* IrCu in P4/mmm, neutral Ir vacancy, 32-atom cell: r2SCAN density of states within about 0.4 eV of the Fermi level 1.262 states/eV per atom
* monoclinic NiPtPdAu in Cm, no. 8: PW91 (remark: doubtful: the average over energy may be far from the value at the Fermi level itself, and can even change the other way) density of states within about 0.4 eV of the Fermi level 1.290 states/eV per atom, spin polarisation near the Fermi level -44.71 %